Calculated properties

binary-encounter-Bethe (BEB) theory on Hartree-Fock orbitals with an ωB97M-V threshold predicts that gaseous B(SH)2 (name: bis(sulfanyl)boron) (remark: this method missed its lab check) has a peak total electron-impact ionisation cross-section of 9.80 Å².
binary-encounter-Bethe (BEB) theory on Hartree-Fock orbitals with an ωB97M-V threshold gives gaseous RhCp(CO)(thf) (name: carbonyl(cyclopentadienyl)(tetrahydrofuran)rhodium) (remark: not checked against measurements) a peak total electron-impact ionisation cross-section of 30.6 Å² and a peak position of the electron-impact ionization cross section of 80 eV.
binary-encounter-Bethe (BEB) theory on G0W0 levels//ωB97X-D3(BJ) predicts that gaseous AlCl3(NHMe2) (name: trichloro(dimethylamine)aluminium) (remark: this method missed its lab check) has a peak total electron-impact ionisation cross-section of 21.1 Å².
binary-encounter-Bethe (BEB) theory on Hartree-Fock orbitals with an ωB97M-V threshold gives gaseous AsH(OiPr)2 (name: diisopropoxyarsine) (remark: this method missed its lab check) a peak total electron-impact ionisation cross-section of 22.0 Å².